compound; system; method; remark; result
bare Al(110) following iodine adsorption, 13.3 × 10¹⁴ cm⁻² I added; 0.90 nm² cell; r2SCAN+rVV10; "a rebuilt layer, which a real surface needn't reach; from a provisional projection"; "mean ICOHP of the intact back bonds to Al before the modification (surface Al bonded to 1 I of the added atoms) -1.80 eV; mean ICOHP of the intact back bonds to Al after the modification (surface Al bonded to 1 I of the added atoms) -2.39 eV"
the gas-phase dissociative electron attachment e⁻ + Hf(EtCp)(NMe2)3 → Hf(EtCp)(NMe2)2 + NMe2⁻; -; ωB97M-V//ωB97X-D3(BJ); not checked against measurements; thermochemical threshold energy at 0 K 3.44 eV
adsorbed SiH on Si-terminated IrSi(011), with lattice axes ordered b < a < c; 1.57 nm² cell; rev-vdW-DF2; "not checked against measurements; at best metastable in rev-vdW-DF2; lies above a mixture of thinner and denser layers in rev-vdW-DF2"; mean formation energy per adsorbate (11.4 per nm², against SiH4(g) and H2(g)) -0.53 eV
2×1 dimer-reconstructed (100) face of Si0.5Ge0.5, with one H bonded to each dimer atom, once it has adsorbed 19.6 × 10¹⁴ O cm⁻²; 1.23 nm² cell; r2SCAN+rVV10; "a rebuilt layer, which a real surface needn't reach; one random arrangement of the alloy"; "mean Bader charge before the modification (surface Ge bonded to 2 O of the added atoms) -0.03 e; mean Bader charge after the modification (surface Ge bonded to 2 O of the added atoms) 1.34 e; mean length of the intact back bonds to Ge, Si before the modification (surface Ge bonded to 2 O of the added atoms) 2.430 Å; mean length of the intact back bonds to Ge, Si after the modification (surface Ge bonded to 2 O of the added atoms) 2.476 Å"